{"formula": "Y0.5La0.5VO4", "sg": "#141", "case": "chemically disordered alloy", "xc": "r2SCAN meta-GGA", "avg. NN spacing (La–O) [Å]": 2.49, "avg. NN spacing (Y–O) [Å]": 2.40}